{"compound": "O4Pd3Sr", "space_group": "Pm-3n, No. 223", "method": "r2SCAN+rVV10", "magnetic moment [Bohr magnetons per atom]": 0.0}
{"compound": "BiIrSe", "space_group": "Pbca, No. 61", "method": "r2SCAN+rVV10", "magnetic moment [Bohr magnetons per atom]": 0.0}